crystal & system & theory & remark & ΔE$_{f}$(added N), N$_{2}$ reference at 0 K, uncorrected [eV] \\
\hline
shorted MIM capacitor with a wurtzite Al$_{0.67}$Sc$_{0.33}$N(0001) dielectric and Pt(111) electrodes & 8 cation planes thick, ordered alloy with zigzag chains of the rarer cation, fcc Pt strained to fit the film, abrupt single-domain model, polarized from bottom to top, with one added N atom in the top electrode, one per 55 Å², neutral cell & spin-polarized r2SCAN+rVV10 on geometries relaxed without spin & not checked against measurements & 0.71 \\